DFT results

LAK on r²SCAN geometries run on low-density amorphous structure of InGaZnO4 at 5.24 grams per cubic centimetre, O atom (bonded to 4 In; 3.36 Å from the defect) at interstitial H (charge -1; as a hydroxyl; nearest metals Ga at 2.5 Å, In at 2.6 Å, In at 2.9 Å, Ga at 2.9 Å and In at 3.0 Å) (remark: such values missed their lab check; a learned potential made the glass; metals trap two of the electrons, and in HSE06 such forms are almost never as stable as charge +1; includes a lasting rearrangement of the glass; the sign means little, as η is near 1) finished: ¹⁷O quadrupolar coupling constant C_Q = 3.32 MHz